DFT results

Crystal & Space group & System & Method & Reflectivity R(λ = 589 nm) [%] & 589 nm refractive index & Extinction coefficient κ (λ = 589 nm) & 193 nm refractive index & Extinction coefficient κ (λ = 193 nm) \\
\hline
BaO$_6$RuSb & P312 & - & PBEsol & 24.11 & 2.834 & 0.487 & 1.793 & 1.362 \\
Au$_5$Hf$_3$ & P4/mmm & on the lattice of Ti3Au5 & r2SCAN & 46.69 & 3.252 & 2.514 & 2.156 & 2.481 \\